Computed values

Q: What does DFT-PBEsol give for a (10-10)-oriented slab of YPt<sub>2</sub>Ga (thickness ≈ 11 Å, indices referred to the ordered cell, Ni substituted for the outermost Pt)?
A: The average nearest-neighbor distance ⟨d<sub>NN</sub>⟩ is 2.584 Å, the vertical height h between the lowest and highest atoms is 9.556 Å and the distance from a substituted site to the nearest host atom in the film is 2.429 Å.

Task: estimate the SevenNet-l3i5 (machine-learned potential) result for tetragonal HfNi<sub>4</sub> (I4/m, tetragonal).
Answer: Voigt–Reuss–Hill shear modulus 52.77 GPa, E<sub>VRH</sub> 144.6 GPa, C<sub>11</sub> 246.8 GPa, C<sub>12</sub> 148.9 GPa, C<sub>13</sub> 163.7 GPa and C<sub>33</sub> 221.0 GPa

Task: estimate the DFT-PBEsol result for a C dopant on a N site (CN) in tetragonal LaNiSiN (P4/nmm, tetragonal) (site fraction 1/8).
Answer: substitution energy E<sub>sub</sub> 2.8 eV

Task: estimate the HSE12s result for a (001)-oriented monoclinic FeTeO<sub>3</sub>F surface (P2<sub>1</sub>/c, monoclinic) (slab thickness = 6.2 Å) (remark: not the ground state).
Answer: calculated bandgap energy 3.5 eV

Q: What does DFT-r2SCAN give for the neutral Au vacancy (VAu) (next to 6 Au and 8 Sc) in rhombohedral Sc<sub>4</sub>Au<sub>3</sub>Ge (R-3m, rhombohedral) (32 atoms per supercell)?
A: The avg. 1NN radial relaxation around the defect (+ outward, − inward) is -0.044 Å and the displacement d<sub>max</sub> of the most displaced host atom is 0.118 Å.

Task: estimate the SevenNet-0 (machine-learned potential) result for tetragonal Pd<sub>2</sub>Au<sub>2</sub>Al (I4/mmm, tetragonal).
Answer: Voigt–Reuss–Hill shear modulus 23.86 GPa, E<sub>VRH</sub> 67.87 GPa, C<sub>11</sub> 158.7 GPa, C<sub>12</sub> 128.6 GPa, C<sub>13</sub> 146.6 GPa and C<sub>33</sub> 174.5 GPa

Task: estimate the DFT-HSE06 result for the (001) surface of RbSnCl2I (P21/m) (8.2 Å film).
Answer: conduction band minimum below the vacuum level 2.6 eV

Task: estimate the HSE06+D3(BJ) result for P substituting for N (next to 1 S and 1 V) in VS2N3Cl2 (P-1) (16.7% P).
Answer: calculated maximum bandgap in the neighbourhood of the Fermi energy 1.311 eV, calculated energy of the lowest unoccupied state relative to the highest occupied state 1.311 eV and total spin moment per cell 2 Bohr magnetons

Q: What does DFT-r2SCAN give for a Hf dopant on a Pd site (HfPd) in trigonal Pd<sub>2</sub>In<sub>3</sub> (P-3m1, trigonal) (site fraction 1/12)?
A: The unit-cell edge length a is 4.605 Å, the c-axis length is 5.571 Å, the average distance from the dopant site to its 11 nearest neighbors is 2.949 Å and the ΔV<sub>atom</sub>/V<sub>atom</sub> is 2.542 %.

Q: What does DFT-HSE06 give for a Sn dopant on an In site (SnIn) in tetragonal Np<sub>2</sub>Pd<sub>2</sub>In (P4/mbm, tetragonal) (site fraction 1/6) (remark: not the ground state; doubtful: the cells may be in different spin or electronic states, so their differences needn't come from the stated change)?
A: The DOS within ~0.4 eV of E<sub>F</sub> is 0.476 states/eV per atom, the spin polarisation near the Fermi level is 11.67 % and the total spin moment per cell is 48.36 Bohr magnetons.

Task: estimate the vdW-DF3-opt2 result for the neutral Ga vacancy (VGa) (next to 5 Ga) in tetragonal SrCuGa<sub>6</sub> (P4/mmm, tetragonal) (32-site supercell, all Δμ = 0 relative to the elemental phases) (remark: doubtful: it includes the strain energy of another functional's geometry).
Answer: formation energy E<sub>f</sub> 0.8 eV

Q: What does TM give for a neutral H interstitial (H<sub>i</sub>) in monoclinic YPdAs<sub>2</sub> (C2/m, monoclinic) (32 atoms per supercell) (remark: doubtful: the cells may differ in a second way, such as a distortion that only some of them made, so their differences needn't come from the stated change)?
A: The DOS within ~0.4 eV of E<sub>F</sub> is 0.563 states/eV per atom.

Q: What does DFT-PBEsol give for a (110)-oriented tetragonal Ta<sub>8</sub>Co surface (I4/mmm, tetragonal) (slab thickness = 13.5 Å)?
A: The work function φ is 4.9 eV.

Task: estimate the WC result for the (0001) surface of IrCu2 (P-3m1) (12.6 Å film).
Answer: work function φ 5.2 eV

Q: What does DFT-r2SCAN give for a neutral N vacancy (site 2 of 3) in In2NAs (P1) (24-atom cell)?
A: The avg. 1NN radial relaxation around the defect (+ outward, − inward) is -0.013 Å and the displacement d<sub>max</sub> of the most displaced host atom is 0.237 Å.

Q: What does PBE0 give for a Sn dopant on a Si site (SnSi) (site 2 of 2) in tetragonal MgBeSi<sub>2</sub>P<sub>4</sub> (I-4, tetragonal) (site fraction 1/10)?
A: The calculated maximum bandgap in the neighbourhood of the Fermi energy is 2.616 eV and the calculated energy of the lowest unoccupied state relative to the highest occupied state is 2.616 eV.